polar orthorhombic (Pca21) HfO2 with Sc on 6.25% of the cation sites and Nb on 6.25% of the cation sites, 0 GPa, Hf28Sc2Nb2O64 quasirandom supercell, single configuration, single domain, 1-axis on the long axis, 3-axis on the polarization vector as defined from cubic fluorite by LDA (remark: not checked against measurements) => piezoelectric coefficient d33 -2.4 pm/V, piezoelectric coefficient d31 -1.8 pm/V, piezoelectric coefficient d32 -1.9 pm/V, piezoelectric coefficient d15 -2.0 pm/V, piezoelectric coefficient d24 7.8 pm/V, substrate-clamped piezoelectric response d33,f along c -3.66 pm/V
a-HfO2, reaction Hf-O + H2O → Hf-OH + H-O of one molecule with one Hf-O bond, one bond chosen for a low-lying TS, d(Hf–O) = 2.08 Å, ∠Hf–O–Hf = 106° and 147° from this bond, 6 O on the attacked Hf, 3 Hf on the leaving O by r2SCAN on r2SCAN+rVV10 geometries (remark: barely checked against measurements; a learned potential made the glass; other bonds change too; probably about 0.2 eV too low, to judge by coupled cluster on molecules; the search is unsure in glasses with a metal; the attacked bond doesn't fully break) => energy of the activated complex relative to the free gas and the bare glass -0.48 eV, ΔE‡ relative to the molecule's lowest minimum beside the bond 0.55 eV
Y2Ni2Sn in Immm, r2SCAN structure, axes a < b < c by r²SCAN => Fermi velocity averaged over the Fermi surface 4.23 ×10⁵ m/s
aqueous complexation reaction [In(H2O)6]³⁺ + C3H6NO3⁻ = [In(C3H6NO3)(H2O)4]²⁺ + 2 H2O, ligand, in any protonation state: L-serinate by ωB97M-V/C-PCM//B3LYP-D4 with no outer waters (remark: the same calculation in ωB97M-V/SMD missed its lab check) => binding constant expressed as log10 K at 25 °C 27.7
reaction Rh(acac)(CO)* → Rh(acac)* + CO* on Rh(111), acac: acetylacetonate by r2SCAN+rVV10//rev-vdW-DF2 (remark: the same calculation in rev-vdW-DF2 missed its lab check; the slab's lower magnetic state isn't used) => intrinsic activation energy of the surface step, from the adsorbed reactant 0.57 eV
tris(N,N'-diisopropylformamidinato)indium adsorbed on bare Cu(111), associative (non-dissociative) adsorption at 0.67 nm⁻² by rev-vdW-DF2 (remark: the same calculation in r2SCAN+rVV10 missed its lab check) => E_ads (negative for stable adsorption) -1.17 eV
gas-phase reaction BiH2(NHtBu) → BiH2(NH2) + Me2C=CH2 by PBE0-D3(BJ) => absolute wavenumber of the transition state's imaginary normal mode 1185 cm^-1, length of the C-H bond being cleaved at the first-order saddle point 1.661 Å, length of the N-C bond being cleaved at the first-order saddle point 1.556 Å, d(N-H) of the forming bond in the transition state 1.154 Å
α-cristobalite SiO2(101) with 4.9 single silanols per nm², C atom (in a molecule with no bond to the surface; bonded to 2 H and 2 C) of intact adsorbed (2,4-dimethylpentadienyl)(ethylcyclopentadienyl)ruthenium, coverage 0.61 per nm² by r2SCAN ΔSCF on r2SCAN+rVV10 geometries (remark: not checked against measurements) => core-level C 1s binding-energy shift (relative to C bonded to 2 H and 2 C in gaseous Ru(EtCp)(dmpd)) 0.04 eV, initial-state part of the C 1s shift (relative to C bonded to 2 H and 2 C in gaseous Ru(EtCp)(dmpd)) 0.55 eV, final-state (screening) part of the C 1s shift (relative to C bonded to 2 H and 2 C in gaseous Ru(EtCp)(dmpd)) -0.51 eV